Computed values

Formula & Case & Functional & Work function [eV] \\
\hline
C14 Laves phase TiCr$_2$ & (10$\bar{1}$0) facet, 12.5 Å film & LDA & 3.85 \\